transition-state theory on r²SCAN+rVV10 run on amorphous SiO2 with 4.1 OH per nm², (1-ethyl-1,4-cyclohexadiene)(ethylbenzene)ruthenium adsorbed, 1.45 nm² cell (remark: not checked against measurements; one patch of a glass that a learned potential made; the reference surface relaxed to a lower form; the slab has a lower form) finished: Arrhenius activation energy of molecular desorption (250 °C) = 1.12 eV, log10 of the prefactor of molecular desorption in s⁻¹ (250 °C) = 18.8, log10 of the rate constant of molecular desorption in s⁻¹ (150 °C) = 5.3, log10 of the rate constant of molecular desorption in s⁻¹ (250 °C) = 7.9, log10 of the rate constant of molecular desorption in s⁻¹ (350 °C) = 9.6, log10 of the rate constant of molecular desorption in s⁻¹ (450 °C) = 10.9
transition-state theory on HSE06-D3(BJ)//r²SCAN+rVV10 run on a-Si3N4 surface bearing 4.3 NH2 groups and 4.3 NH groups per nm², HfCl4 adsorbed on a full inhibitor layer of acetylacetone (enol) (bound by Hacac + NH2* → C5H7O2* + NH3; 3.4 per nm²), less one molecule per cell,, 1.16 nm² cell (remark: not checked against measurements; one patch of a glass that a learned potential made; the slab has a lower form; with estimated vibrations) finished: Arrhenius activation energy of molecular desorption (250 °C) = 1.53 eV, log10 of the rate constant of molecular desorption in s⁻¹ (150 °C) = 0.5, log10 of the rate constant of molecular desorption in s⁻¹ (250 °C) = 4.0, log10 of the rate constant of molecular desorption in s⁻¹ (350 °C) = 6.4
transition-state theory on rev-vdW-DF2//r²SCAN+rVV10 run on Ru(0001) (clean surface), RuO4 adsorbed on a full inhibitor layer of ethanethiol (bound by EtSH → C2H5S* + ½ H2; 6.3 per nm²), 1.57 nm² cell (remark: not checked against measurements; each molecule is taken to wait as the bound ion; it binds more strongly between the inhibitors; the adsorbed precursor is ionized, so this holds only at about one per cell; with estimated vibrations) finished: Arrhenius activation energy of molecular desorption (250 °C) = 0.93 eV, log10 of the rate constant of molecular desorption in s⁻¹ (150 °C) = 4.4, log10 of the rate constant of molecular desorption in s⁻¹ (250 °C) = 6.5, log10 of the rate constant of molecular desorption in s⁻¹ (350 °C) = 7.9
transition-state theory on optB88-vdW//r²SCAN+rVV10 run on W(110) (clean surface), tris(dimethylamino)(methyl)silane adsorbed, 1.13 nm² cell (remark: not checked against measurements) finished: Arrhenius activation energy of molecular desorption (250 °C) = 1.47 eV, log10 of the rate constant of molecular desorption in s⁻¹ (150 °C) = 4.3, log10 of the rate constant of molecular desorption in s⁻¹ (250 °C) = 7.6, log10 of the rate constant of molecular desorption in s⁻¹ (350 °C) = 9.9, log10 of the rate constant of molecular desorption in s⁻¹ (450 °C) = 11.5
transition-state theory on optB88-vdW//r²SCAN+rVV10 run on OH-terminated amorphous Al2O3 (7.2 OH nm⁻²), MoO2Cl2 adsorbed on a full inhibitor layer of hexamethyldisilazane (bound by SiMe3(NHSiMe3) + H* → SiC3H9* + SiC3H11N; 2.7 per nm²), less one molecule per cell,, 1.11 nm² cell (remark: not checked against measurements; one patch of a glass that a learned potential made; the slab has a lower form; with estimated vibrations) finished: Arrhenius activation energy of molecular desorption (400 °C) = 1.19 eV, log10 of the rate constant of molecular desorption in s⁻¹ (250 °C) = 6.3, log10 of the rate constant of molecular desorption in s⁻¹ (400 °C) = 8.9, log10 of the rate constant of molecular desorption in s⁻¹ (550 °C) = 10.5